With r2SCAN meta-GGA, we obtain for H interstitial at the Ga core of the perfect 60° dislocation in GaAs (space group F-43m) (Burgers vector 1/2⟨110⟩, line along ⟨110⟩, glide plane (111), core structure: glide set, with a 5/7 ring and a single period, one defect per 16.0 Å of line) a distance from H to its nearest atom (at the core, charge -1) of 1.67 Å, a Löwdin charge of H (at the core, charge -1) of -0.10 e, a distance of its best site from the core's centre (charge -1) of 0.7 Å and an excess Voronoi volume of its best site in the clean core (charge -1) of 5.0 %. Calculations on interstitial H at the Al core of the 30° Shockley partial in AlAs (space group F-43m) (Burgers vector 1/6⟨112⟩, line along ⟨110⟩, glide plane (111), core structure: glide set, with its core atoms paired along the line, one defect per 16.1 Å of line) with r2SCAN meta-GGA yield a distance from H to its nearest atom (in the bulk, charge -1) of 1.85 Å and a Löwdin charge of H (in the bulk, charge -1) of -0.24 e.